| Crystal | Space group | System | Functional | Remark | Result |
|---|---|---|---|---|---|
| Ti-doped Σ9 (221)[1-10] symmetric tilt grain boundary in fcc Ir | - | Ir-site substitution, solute areal density 1.13 nm⁻² | PBEsol + SOC + Landauer transport | the same calculation in r2SCAN missed its lab check on pure metals' clean boundaries; may not be converged | excess specific resistance relative to the clean boundary 0.072 fΩ m²; specific resistance (resistance × area) 0.743 fΩ m²; mean reflection coefficient for electrons 58.2 %; Landauer conductance per unit cross-sectional area 0.7829 ×10¹⁵ S/m² |
| HCl-mediated Al–N bond scission in the AlN model cluster Al(OH)2(H2O)-NHAl(OH)2(H2O) in water | - | 3 extra explicit H2O, [preassociated etchant] = 1 M, direct route, no adduct | ωB97M-V/SMD//B3LYP-D4 | this method missed its lab check; the change with temperature is unreliable; the metal has fewer neighbors than in many solids, so may react far more easily than its film; the metal may hold too few waters; ωB97M-V's barriers on metals are below measured ones; forms with a further bridge, which can be much lower, were left out | ΔG‡(80 °C, largest rise from reactants or any earlier minimum) 62.0 kJ mol⁻¹; log10 of the reaction rate per bond in 1/s from the Eyring equation at 80 °C with the preassociated etchant complex at 1 M 3.7 |
| adsorbate-free InP(110) | - | reaction Sb(CH3)3(g) → Sb(CH3)2* + CH3* (dissociative adsorption; Sb(CH3)2 goes to the P atom and CH3 to the In atom) at two top atoms that face each other across a trough (bare In and bare P), simulation cell of area 1.47 nm² | r2SCAN+rVV10 | - | TS bond length of the new Sb-P bond 2.78 angstrom; TS bond length of the new C-In bond 2.48 angstrom; TS bond length of the scissile Sb-C bond 2.60 angstrom |
| (2×1) Ge(100) with Br on every dimer atom, one each | - | etch step (*Ge)2GeBr2 + Br(g) → (*Ge)GeBr3 + *Ge• (Br• breaking the Ge-Ge back bond; once the site has reacted with 1 Br2), cell area 1.28 nm² | HSE06-D3(BJ)//r2SCAN+rVV10 with a ωB97M-V cluster correction | r2SCAN+rVV10 missed its lab check on barriers; includes the strain of a crowded layer; its electronic state is in doubt; one ligand starts as a bridge to another atom; other bonds change too; semilocal DFT tends to lower or remove radicals' barriers | activation barrier relative to the adsorbed state 0.68 eV; barrier for the reverse step, starting from an intermediate 1.77 eV; effective barrier, defined as the largest rise from any state to a later state 0.88 eV |
| hydroxylated anatase TiO2(001) with 4.7 terminal OH/nm² | - | reaction O-H* + Ti(OtBu)4 → O-Ti(OtBu)3* + tBuOH (first ligand exchange), surface supercell of 1.28 nm² | ωB97M-V//r2SCAN+rVV10 | not checked against measurements; crowded by its periodic images | pre-reaction adsorption energy, negative when bound -1.38 eV |
| low quartz SiO2(10-10) with 7.6 vicinal hydroxyls per nm² | - | Al atom (bonded to 2 C and Cl, and to O of the surface) of intact adsorbed AlMe2Cl, at a coverage of 0.76/nm² | r2SCAN ΔSCF on r2SCAN+rVV10 geometries | its lab check passed, but had no case like this; its calibration, in a metal, may not carry over | binding energy E_b of the aluminum 2p3/2 level with respect to the vacuum level of the surface without adsorbates (calibrated to one measured line) 79.05 eV |
| baddeleyite-type HfO2 | - | pair made of hafnium-site indium and hafnium-site aluminum, charge -1, spin 1/2, about C1 symmetry, nucleus: Hf with 7 O at 2.04 to 2.25 Å, 6.69 Å from the atom with the most spin | PBEsol on HSE06 geometries | this charge is never the stable one; the isotropic part lacks core polarization | A_iso(¹⁷⁷Hf) 1.99 MHz; axial part (A∥ − A_iso)/2 of the ¹⁷⁷Hf hyperfine tensor 0.34 MHz |
| O-deficient orthorhombic Pca2_1 HfO2 with uncompensated vacancies on 3.12% of the O sites | - | (111) film, 0% biaxial strain, Hf32O62 supercell, uniform polarization reversal via the tetragonal phase | HSE06 on r2SCAN+rVV10 geometries | - | calculated energy gap (at the transition state) 2.25 eV |
| protolysis reaction ReCl5(g) + CH3CH(CH3)OH(g) → Re(CH3CH(CH3)O)Cl4(g) + HCl(g) | - | - | transition-state theory with Eckart tunneling on ωB97M-V//ωB97X-D3(BJ) | this method missed its lab check on rates; strong spin-orbit coupling is left out | common logarithm of the high-pressure limiting rate coefficient in cm³ molecule⁻¹ s⁻¹ at 100 °C -14.5; common logarithm of the high-pressure limiting rate coefficient in cm³ molecule⁻¹ s⁻¹ at 200 °C -14.6; common logarithm of the high-pressure limiting rate coefficient in cm³ molecule⁻¹ s⁻¹ at 300 °C -14.7; common logarithm of the high-pressure limiting rate coefficient in cm³ molecule⁻¹ s⁻¹ at 400 °C -14.7 |
| the aqueous cleavage of the Ge-Si bond of GeH2(SiH3)-SiH3 (a cluster model of SiGe) by water | - | 6 further explicit waters, in pure water, direct path with no adduct | LC-ωPBE-D3(BJ)/SMD//B3LYP-D4 | this method missed its lab check; rough, as its top isn't a saddle; ωB97M-V's barriers for Ge and SiGe are far above those from measured etch rates | ΔG‡(25 °C, largest rise from reactants or any earlier minimum) 199.1 kJ mol⁻¹; lg(k/s⁻¹) per bond from Eyring theory in pure H2O at 25 °C -22.1 |
| dissociation of adsorbed Zr(C2H4)Br3 into adsorbed ZrBr3 and C2H4 on the Al-terminated (110) surface of D0₂₃ ZrAl3 | - | - | optB88-vdW//rev-vdW-DF2 | the same calculation in rev-vdW-DF2 missed its lab check | activation barrier relative to the adsorbed reactant 0.82 eV |
| Hf(HI)(NH)I2* → Hf(NH)I2* + HI* on Hf/N-terminated HfN(100) | - | - | optB88-vdW//rev-vdW-DF2 | the same calculation in rev-vdW-DF2 missed its lab check; freeing the products takes more than this barrier; a reactant or product has no intact minimum | activation barrier relative to the adsorbed reactant 0.18 eV |
| bimolecular gas-phase insertion step GeH2 + SiHCl3 → GeH3SiCl3 | - | - | ωB97X-D3(BJ) | - | reaction entropy change ΔS at 298 K and a pressure of 1 bar -151.2 J/(mol K); reaction zero-point energy change ΔE_ZPE 11.0 kJ mol⁻¹ |
| gas-phase InF3···SiH2Cl2 adduct formed prior to ligand exchange to InHF2 and SiHCl2F | - | multiplicity = 1 | ωB97X-D3(BJ) | - | Si–F distance (bond formed in the reaction) 2.44 angstrom; Mayer bond order (MBO) of the Si–F bond created during the reaction 0.16 |
| aqueous SiF3-OSiH3 + OH⁻ reaction (Si–O cleavage, SiO2 cluster model) | - | no further explicit waters, etchant at 1 mol/L, associative path | ωB97M-V/C-PCM//B3LYP-D4 | this method missed its lab check; the change with temperature is unreliable; with so few waters the barrier may be far off | log10 of the per-bond transition state theory rate in s⁻¹ at 80 °C in 1 M etchant -1.1 |
| clean AlN(10-10) | - | O atom (bonded to C, and to Al of the surface; O-C 1.33 Å, O-surface Al 1.77 Å; one of 2 alike) of intact adsorbed W(CO)6, at a coverage of 1.08/nm² | r2SCAN on r2SCAN+rVV10 geometries | at best metastable, as a reacted form is lower; a bond of the surface opens | atoms-in-molecules (AIM) charge on O in the ground state -1.38 e; Bader charge on core-ionised O, counting the hole's positive charge -0.81 e; number of electrons gained by the adsorbate on core-hole formation from Bader analysis, which overestimates the charge transfer 0.29; range of initial-state O 1s core-level shifts among like atoms (max − min) 0.32 eV |
| the intermediate in the aqueous cleavage of the Si-H bond of Si(SiH3)3-H (a cluster model of silicon) by water | - | 4 further explicit waters, in pure water, associative path; at this point: adduct | ωB97M-V/SMD//B3LYP-D4 | - | Si-H WBO (bond to leaving group) 0.88; charge of the central Si in Knizia's intrinsic atomic orbital scheme 0.38 e; intrinsic atomic orbital (IAO) charge of the departing hydrogen -0.16 e; WBI(Si–O, new bond) 0.37 |
| an extra Ge atom in amorphous Ta50C25N25 | - | relaxed from the largest voids, mean over sites | RPBE on r2SCAN geometries | the same calculation in r2SCAN missed its lab check; a learned potential made the glass; some hops end in hardly any well; the glass settled further at some sites; single hops understate the barrier to diffusion | activation energy of the lowest-barrier elementary jump 2.02 eV; solution energy at the saddle point of the lowest-barrier hop, relative to bulk Ge 3.03 eV |
| reaction H2O* → OH* + H* on Ru(10-15) precovered with 1.2 DMBD per nm² | - | 1.69 nm² cell, dmbd: 2,3-dimethylbutadiene | optB88-vdW//rev-vdW-DF2 | the same calculation in rev-vdW-DF2 missed its lab check on clean surfaces' barriers | activation barrier relative to the adsorbed reactant 0.53 eV; reverse barrier height, E_b,rev, from products at infinite separation on the surface 1.48 eV |
| the reaction CH3NH2* → CH2NH2* + H* on Al/Ru-terminated RuAl(110) | - | - | harmonic transition-state theory on r2SCAN+rVV10//rev-vdW-DF2 | the same calculation in rev-vdW-DF2 missed its lab check on barriers; the slab's lower magnetic state isn't used | log10 of the forward rate coefficient in s⁻¹ at 200 °C 6.8; log10 of the forward rate coefficient in s⁻¹ at 300 °C 7.7; log10 of the forward rate coefficient in s⁻¹ at 400 °C 8.4; log10 of the reverse rate constant in s⁻¹ at 300 °C, per site at unit coverages 4.7; log10 γ at 300 °C, γ = reaction probability per gas-surface collision 0.0 |
| a single Ge adatom on monolayer h-BN | - | - | GGA-PBEsol | the same calculation in r2SCAN+rVV10 missed its lab check on barriers; the search for paths was incomplete; a saddle lies slightly off the traced path | E_a for hopping along the fast-diffusion direction 0.432 eV |
| initially bare GaN(10-10) with 1.0 N per nm² removed and 3 Br put in place of each | - | cell area 0.99 nm² | HSE06//r2SCAN+rVV10 | - | highest occupied energy level in the top half of the slab with respect to vacuum -7.40 eV; conduction band minimum of the slab's upper half relative to vacuum -3.78 eV |
| monoclinic ZrO2 | P21/c, monoclinic | pair made of an interstitial hydrogen atom and zirconium-site magnesium, defect charge 0, electron spin 1/2, point symmetry ~C1 | r2SCAN on HSE06 geometries | this charge is never the stable one | combined contribution of all hydrogen atoms to the net spin magnetisation 0.00 electrons; combined contribution of all magnesium atoms to the net spin magnetisation 0.00 electrons; combined contribution of all oxygen atoms to the net spin magnetisation 1.03 electrons; combined contribution of all zirconium atoms to the net spin magnetisation -0.04 electrons |
| reaction Ni(EtCp)2(g) + 5/2 (CH3)3CNH2(g) → Ni(s) + 43/4 C2H4(g) + 5/2 HCN(g) | - | - | ωB97M-V with measured sublimation enthalpies | this method missed its lab check | reaction enthalpy at 298 K 10.56 eV |
| polar orthorhombic (Pca21) Hf0.5Zr0.5O2 with C on 3.12% of the anion sites and compensating vacancies on 3.12% of the O sites | - | stress-free, one quasi-random Hf16Zr16C2O60 cell, uniform polarization reversal with the polar and spacer layers swapping roles | r2SCAN+rVV10 | not checked against measurements | energy barrier to polarisation reversal, ΔE_b 51.1 meV per formula unit; energy of the switched state referenced to the as-built state, dopants staying on the same sites 41.0 meV per formula unit; spontaneous polarisation along c, taken as half the switched charge 46.5 μC/cm2 |
| hydroxylated α-Al2O3(0001) (5.1 terminal OH/nm², 5.1 bridging OH/nm²) | - | C atom (in C9H17N2Zr; bonded to 3 H and N; one of 4 alike) of the adsorbed product of the step O-H* + ZrCp(NMe2)3 → O-Zr(C5H5)(NMe2)2* + HNMe2, at a coverage of 0.73/nm² | r2SCAN ΔSCF on r2SCAN+rVV10 geometries | its lab check passed, but had no case like this; the product may have lower forms | binding energy E_b of the carbon 1s level with respect to the vacuum level of the surface without adsorbates (calibrated to one measured line) 291.67 eV |
| amorphous InGaO_x (In/Ga = 1/2) | - | O atom (bonded to 2 In and 2 Ga; to 1 In and 2 Ga without the defect; 2.49 Å from the defect) at an O vacancy (charge 0; the missing O was bonded to 3 Ga; nearest metals Ga at 1.4 Å, Ga at 1.6 Å, Ga at 2.3 Å, In at 3.2 Å and In at 3.7 Å) | r²SCAN | such values missed their lab check; a learned potential made the glass; includes a lasting rearrangement of the glass | NQCC C_Q for ¹⁷O 2.88 MHz; quadrupolar asymmetry parameter η_Q 0.73 |
| polar orthorhombic (Pca21) HfO2 with Al on 6.25% of the cation sites and Mo on 3.12% of the cation sites | - | cell and ions relaxed to zero stress, single Hf29Al2MoO64 SQS cell, single-domain state, 1 along the long axis, 3 along P measured from the fluorite phase | r2SCAN+rVV10 | - | e33^clamped-ion 0.59 C/m2; e33 (internal-strain contribution) -2.42 C/m2; C33 (clamped-ion) 461 GPa |
| the reaction Ni(CH2CHCH2)(Cp)* → Ni(CH2CHCH2)* + (Cp)* on Ni-terminated δ-Ni2Si(100) (axes b < a < c) precovered with 22.9 Ni per nm² | - | 1.05 nm² cell | optB88-vdW//rev-vdW-DF2 | the same calculation in rev-vdW-DF2 missed its lab check on clean surfaces' barriers; an adsorbate's ring lies on the surface, and has nearly left its metal; an adsorbed state may be short-lived; the program warned about an electronic state | activation barrier relative to the adsorbed reactant 0.26 eV |
| tetragonal (P42/nmc) ZrO2 with Sc on 6.25% of the cation sites and W on 3.12% of the cation sites | - | stress-free, one quasi-random Zr29Sc2WO64 cell | r2SCAN+rVV10 | - | ECN(Sc) 6.4; average length of bonds to Sc 2.162 angstrom; ECN(Zr) 6.7; average length of bonds to Zr 2.154 angstrom; ECN(W) 4.1; average length of bonds to W 1.828 angstrom |
| bare W(110) | - | surface W atom (bonded to 10 W, and to N of the adsorbate; 0.1 Å above the adsorbate-free surface's top heavy atom; one of 4 alike) beside the adsorbed product of the step Ti(NMe2)3* → Ti(NMe2)2* + NMe2* (earlier: Ti(NMe2)4 dissociates at its bond to NMe2), coverage 0.88 per nm² | RPBE ΔSCF on r2SCAN+rVV10 geometries | its lab check passed, but had no case like this; the product may have lower forms | W 4f7/2 core-level binding energy (CLBE, Fermi-level reference, aligned to one measured peak) 31.23 eV; tungsten 4f7/2 core-electron binding energy shift (ΔCEBE) from the same level in the substrate -0.16 eV |
| otherwise H-terminated 4H-SiC(0001) with bilayer steps | - | reaction SiF4(g) → SiF3* + F* (dissociative adsorption; SiF3 goes to the C atom and F to the Si atom) at an atom of a step's edge and the lower terrace's nearest (bare C and bare Si), surface supercell of 2.62 nm² | r2SCAN+rVV10 | not checked against measurements | pre-reaction adsorption energy, negative when bound -0.26 eV; reaction energy relative to the separated reactants -3.27 eV |